{"formula": "TiV5Sn2", "sg": "P-4m2", "xc": "DFT (PBEsol)", "volume [Å³ per atom]": 15.1}
{"formula": "RbNaAuBi", "sg": "Ama2", "xc": "DFT (PBEsol)", "lowest optical phonon at the zone centre (negative if imaginary) [cm⁻¹]": 21.66}
{"formula": "Sn2Pb3Se2Te3", "sg": "R3m", "xc": "HSE06 hybrid DFT", "calculated band gap [eV]": 0.62}
{"formula": "VNi5", "sg": "Cmmm", "xc": "r2SCAN meta-GGA", "density of states within about 0.2 eV of the Fermi level [states/eV per atom]": 1.073}
{"formula": "2H-niobium diselenide", "sg": "P6_3/mmc", "xc": "optB88-vdW", "calculated band gap [eV]": 0.00, "expt.": "band gap = 0 eV (a metal, no gap)"}
{"formula": "HfScZnGa", "sg": "I-4m2", "case": "at the lattice parameters of HfTiZnGa", "xc": "r2SCAN meta-GGA", "density of states within about 0.2 eV of the Fermi level [states/eV per atom]": 0.640, "mean Fermi velocity [10⁵ m/s]": 3.643}
{"formula": "V6RhNi", "sg": "Pm-3", "xc": "r2SCAN meta-GGA", "density of states within about 0.2 eV of the Fermi level [states/eV per atom]": 1.002}
{"formula": "Ca2MgSi3", "sg": "R-3m", "xc": "DFT (PBEsol)", "remark": "without LO-TO splitting", "highest zone-center phonon [cm⁻¹]": 382}